Simulation summary

## K<sub>3</sub>NaBaW<sub>3</sub>O<sub>12</sub> [#206]
r²SCAN results
bulk modulus K: 34 GPa

## Hg<sub>2</sub>Ni<sub>3</sub>TeO<sub>8</sub> [#212]
r²SCAN+U results
bulk modulus K: 146 GPa

## Zr<sub>5</sub>Si<sub>3</sub>B [#193]
r²SCAN results
bulk modulus K: 141 GPa

## LiBiSe<sub>2</sub> [#227]
r²SCAN+rVV10 results
bulk modulus K: 42 GPa